DFT results

We ran r2SCAN on a neutral vacancy (VGe) in Ge-I (Ge-rich) and found that its defect formation energy is 2.74 eV. Experimentally, Ge (Fd-3m) has a vacancy formation energy of 192.9 kJ/mol.
We ran r2SCAN on a neutral vacancy on the N sublattice (VN) in ordered Hf₀.₂₅Ti₀.₇₅N (Pm3̄m) (site 1b at 0.5 0.5 0.5, N-rich) and found that its defect formation energy is 2.80 eV.
We ran r2SCAN on a neutral vacancy on the O sublattice (v_O) in monoclinic VInO₄ (C2/m) (site 8j at 0.14 0.35 0.03, O-rich) and found that its defect formation energy is 4.16 eV.
When a neutral K vacancy in K3BS3 (P21/c) (site 4e at 0.28 0.68 0.89, K-rich) is calculated with r2SCAN+rVV10, the defect formation energy is 3.06 eV.